First-principles data

Compound & Space group & Theory & Formation enthalpy [eV atom⁻¹] \\
\hline
monoclinic KSrMnCl$_5$ & C2/c & r2SCAN+U+rVV10 & -2.18 \\
hexagonal LaRhAs & P6$_3$/mmc & r²SCAN & -1.26 \\
orthorhombic ordered AgTa$_{0.5}$Nb$_{0.5}$O$_3$ & P2$_1$2$_1$2 & r²SCAN & -2.15 \\
Na5SiAs3 & P21/c & r²SCAN & -0.56 \\
monoclinic CsP$_2$AtO$_8$ & C2/m & r²SCAN & -1.81 \\
Cu2In3Ga & P-4m2 & r²SCAN & -0.06 \\
tetragonal Ti$_2$Ir$_2$Sn & P4/mbm & r²SCAN & -0.76 \\
HfZrFe2 & Fm-3m & r²SCAN & -0.07 \\
monoclinic CrIrO$_4$ & P2/c & r2SCAN+U & -1.53 \\
AgTaP2O6(P2O7) & P212121 & r²SCAN & -2.29 \\
tetragonal K$_5$AuPoO$_2$ & P4/mmm & r2SCAN+rVV10 & -1.17 \\
NiNbO4 & C2/m & r2SCAN+U & -2.09 \\
monoclinic Li$_2$IrO$_4$ & C2/m & r²SCAN & -1.36 \\
CaMg14CrO16 & Pmmm & r2SCAN+U & -2.93 \\
triclinic C$_{15}$H$_{10}$N$_2$OS & P$\bar{1}$ & r2SCAN+rVV10 & 0.02 \\
rhombohedral Ra$_4$YIr$_3$O$_{12}$ & R$\bar{3}$m & r²SCAN & -2.19 \\
tetragonal ordered CsSrSb$_{0.5}$P$_{0.5}$ & P4mm & r2SCAN+rVV10 & -0.95 \\
monoclinic FeTe$_3$O$_7$Br & P2$_1$/c & r2SCAN+U & -1.22 \\
orthorhombic K$_2$SrInAs$_2$ & Pmc2$_1$ & r2SCAN+rVV10 & -0.76 \\
monoclinic Fr$_2$NiI$_4$ & P2$_1$/m & r2SCAN+U+rVV10 & -1.10 \\
rhombohedral Hf$_3$MoAl$_8$ & R3m & r²SCAN & -0.39 \\
SrThI6 & C2/c & r2SCAN+rVV10 & -1.58 \\
rhombohedral Yb$_2$SI$_2$ & R$\bar{3}$m & r2SCAN+rVV10 & -2.01 \\
tetragonal MnNi$_5$Si & P4/mmm & r²SCAN & -0.23 \\